DFT results

Sn (Fm-3m), (311) surface, 8.6 Å film
functional: r2SCAN meta-GGA
computed bandgap: 0.0 eV
observed: bulk Sn (α): band gap = 0.0 eV (0 K, direct)

β-Ge3N4 (0001) surface (P6_3/m, No. 176), film thickness 4.6 Å
functional: HSE06@PBE
computed bandgap: 1.4 eV